DFT results

C in-diffusion saddle point for the mixed Al–Sc termination of Al₃Sc(111), C areal density 1.1 nm⁻², path endpoints: lowest-energy subsurface sites ≤ 2.15 Å and 2.15–4.3 Å deep; rev-vdW-DF2; height of C above the clean surface's top atoms: -3.69 Å; distance from C to the nearest Al: 1.92 Å; distance from C to the nearest Sc: 2.18 Å; Bader charge of C: -2.48 e
transition state for C diffusion into Rh(100), C at 1.7 at./nm², between its strongest binding sites on the surface and within 2.15 Å below it; rev-vdW-DF2; height of C above the clean surface's top atoms: -0.75 Å; distance from C to the nearest Rh: 1.81 Å; Bader charge of C: -0.38 e